1. monoclinic Mg5Cu4 (C2/m): DFT-r2SCAN 450 nm reflectance 76 %, 550 nm reflectance 73 %, 633 nm reflectance 69 %, 650 nm reflectance 68 %
2. TiTeSe (P3m1): r²SCAN+rVV10 450 nm reflectance 32 %, 550 nm reflectance 36 %, 633 nm reflectance 36 %, 650 nm reflectance 37 %
3. B2 TmCd: DFT-r2SCAN 450 nm reflectance 49 %, 550 nm reflectance 50 %, 633 nm reflectance 52 %, 650 nm reflectance 52 %
4. hexagonal Ba2Zn6Ge3 (P-62m): DFT-r2SCAN 450 nm reflectance 57 %, 550 nm reflectance 54 %, 633 nm reflectance 52 %, 650 nm reflectance 50 %
5. tetragonal Y2ScP2 (P4/mbm): DFT-r2SCAN 450 nm reflectance 38 %, 550 nm reflectance 38 %, 633 nm reflectance 39 %, 650 nm reflectance 38 %
6. monoclinic Mg2Cu2Ga3 (C2/m): DFT-r2SCAN 450 nm reflectance 66 %, 550 nm reflectance 68 %, 633 nm reflectance 70 %, 650 nm reflectance 69 %
7. tetragonal Ba4Se3Cl (I4/mmm): r²SCAN+rVV10 450 nm reflectance 12 %, 550 nm reflectance 8 %, 633 nm reflectance 5 %, 650 nm reflectance 4 %
8. orthorhombic Sr3Ni6Sb4As2 (Immm): DFT-r2SCAN 450 nm reflectance 34 %, 550 nm reflectance 48 %, 633 nm reflectance 55 %, 650 nm reflectance 56 %
9. monoclinic Sr2Rh2Ge (C2/c): DFT-r2SCAN 450 nm reflectance 47 %, 550 nm reflectance 53 %, 633 nm reflectance 52 %, 650 nm reflectance 52 %
10. LaMnO3 (Pm-3m): r²SCAN+U 450 nm reflectance 6 %, 550 nm reflectance 14 %, 633 nm reflectance 21 %, 650 nm reflectance 22 %
11. tetragonal La5NSe4 (I4/mmm): r²SCAN+rVV10 450 nm reflectance 15 %, 550 nm reflectance 10 %, 633 nm reflectance 26 %, 650 nm reflectance 34 %
12. jacutingaite (HgPt2Se3): DFT-r2SCAN 450 nm reflectance 44 %, 550 nm reflectance 48 %, 633 nm reflectance 48 %, 650 nm reflectance 46 %